First-principles data

| crystal | space group | case | method | result |
|---|---|---|---|---|
| ordered Hf₀.₅Zr₀.₅O₂ | Pc | substitutional Y on the Hf site adjacent to substitutional N on the O site (Y(Hf)–N(O)), polar orthorhombic phase, Hf and Zr in alternate (001) planes, charge 0, on the O site with 2 Zr at 2.04 to 2.16 Å and 1 Hf at 2.13 Å, atom: Zr with 6 O at 2.06 to 2.25 Å and 1 N at 2.15 Å, 2.2 Å from the defect | r²SCAN | ground-state q_Bader(Zr) 2.59 e; Δq_Bader(Zr) relative to the pristine bulk -0.08 e |
| baddeleyite (ZrO₂) | - | substitutional La on the Zr site adjacent to substitutional Cl on the O site (La(Zr)–Cl(O)), charge +2, on the O site with 3 Zr at 2.05 to 2.16 Å, atom: Zr with 6 O at 2.01 to 2.22 Å and 1 Cl at 2.51 Å, 2.4 Å from the defect | r²SCAN | ground-state q_Bader(Zr) 2.59 e; Δq_Bader(Zr) relative to the pristine bulk -0.07 e |
| Si(100)-(2×1) with every dimer capped by one NH₂ and one H, the NH₂ groups aligned on one side of the row | - | Zr atom (bonded to 4 N, and to N of the surface) of intact adsorbed Zr(NMe2)4, adsorbate coverage of 0.85 per nm² | r2SCAN on r2SCAN+rVV10 geometries | Bader atomic charge q(Zr) in the electronic ground state 2.36 e; Bader charge of Zr with the core hole (hole charge included) 2.26 e; adsorbate Bader electron gain in the core-hole state (overstates charge transfer) 0.13 |